At the PET-MAD-S 1.6 (machine-learned potential) level, β-CoAl (+1.2% [110]/[001] shear strain) shows a lowest zone-centre optic mode frequency (negative when imaginary) of 346.2 1/cm.
According to PET-MAD-S 1.6 (machine-learned potential), MgTiCu4 (F-43m) has a lowest zone-centre optic mode frequency (negative when imaginary) of 103.6 1/cm.
According to DFT (r2SCAN), K2CuBi (Cmcm) has a lowest zone-centre optic mode frequency (negative when imaginary) of -25.43 1/cm.
At the DFT (PBEsol) level, Fe7Pt (Im-3m) shows a lowest zone-centre optic mode frequency (negative when imaginary) of 122.3 1/cm.